DFT results

Formula & Case & Method & Remark & Sublimation entropy ΔS_sub at 298 K and 1 bar [J/(mol K)] \\
\hline
solid Cr(C6H5F)(CO)3 (C6H5F has SMILES Fc1ccccc1) & molecular crystal, space group P21/c, 4 formula units per primitive cell & rev-vdW-DF2 & this method missed its lab check on differences between like compounds; probably too high, as the crystal has no thermal expansion or disorder & 212 \\
solid Fe(C14H8F6) (C14H8F6 has SMILES FC1(F)C(F)(F)C(F)([c-]2cccc2)C1(F)[c-]1cccc1) & molecular crystal, space group P21/c, 4 formula units per primitive cell & rev-vdW-DF2 & this method missed its lab check on differences between like compounds; probably too high, as the crystal has no thermal expansion or disorder & 207 \\